First-principles data

We ran rev-vdW-DF2 on NCCN* → 2 CN* on Mo(110) (remark: this method missed its lab check) and found that its reaction barrier measured from the adsorbed reactant is 0.42 eV.